ordered AlSb$_{0.75}$As$_{0.25}$ (space group P$\bar{4}$3m), bromine-for-arsenic substitution, alloy with ordered site occupancies; r²SCAN+rVV10; distance from the Br atom to its nearest neighbour, Al (charge +1) 2.68 Å; displacement of the Br atom from the lattice site (charge +1) 0.23 Å